Calculated properties

Calculations on Cl substituting for C (site 1 of 2) in Ti5C4O (R-3m) (1 in 16) with DFT (PBEsol) yield a substitutional energy of 1.05 eV.
Calculations on Sn incorporated on the Sb sublattice (Sn(Sb)) in BaSrAg2Sb2 (P-3m1, no. 164) (1 out of 8) with mBEEF (remark: doubtful: it includes the strain energy of another functional's geometry) yield a substitutional energy of 0.96 eV.
Calculations on Co incorporated on the Ge sublattice (Co(Ge)) in Sc3GeS2 (P-3m1, no. 164) (1 out of 4) with r2SCAN+rVV10 yield a substitutional energy of 2.66 eV.
With DFT (PBEsol), we obtain for Ta incorporated on the Ti sublattice (Ta(Ti)) in MgTiIrGa (F-43m, no. 216) (1 out of 16) a substitutional energy of 1.55 eV.